Calculated properties

At the rVV10 level, a sheet of Hf$_{4}$TiSSe$_{9}$ (Cm) (2 layers thick) (remark: doubtful: differences from other cells or methods may come from unequal k-meshes, smearings or other settings) shows a cleavage energy of 0.43 J/m^2.
According to rVV10, Ru substituting for Hf in 1T-HfSe2 (P-3m1) (25% Ru) (remark: doubtful: the moment doesn't fit the electron count, so bands are partly filled on this k-mesh) has a net spin magnetisation per cell of 1.5 μB and a largest on-site spin moment of 0.888 μB.